When the (B_C + Fᵢ) complex in 4H-silicon carbide [P6₃mc] (polytype 4H, total charge Q = +4, local symmetry Cs) is calculated with HSE06 at r2SCAN's lattice, the mean B–C distance over 3 neighbors of the defect B atom in a 96-site cell with one k-point is 1.749 angstrom and the shortest F–Si bond length at the defect (96-site supercell, single k-point) is 1.733 angstrom.